C12H16CdN2S8 (space group C2/m), +1.6% biaxial strain in the (010) plane, other dimensions held by DSH => computed E<sub>g</sub> 3.7 eV
trigonal Pt<sub>2</sub>Pd<sub>3</sub>Si<sub>4</sub> (space group P3m1, trigonal), at 10 GPa by BEEF-vdW => computed E<sub>g</sub> 0.0 eV
monoclinic Hg<sub>3</sub>ZrSe<sub>2</sub>Br<sub>6</sub> (space group P2<sub>1</sub>/c, monoclinic) by CAM-B3LYP => computed E<sub>g</sub> 5.8 eV
orthorhombic Nb<sub>2</sub>MoO<sub>8</sub> (space group Cmm2, orthorhombic), -3.6% uniaxial strain along [010] by GW (G0W0@r2SCAN) => computed E<sub>g</sub> 2.8 eV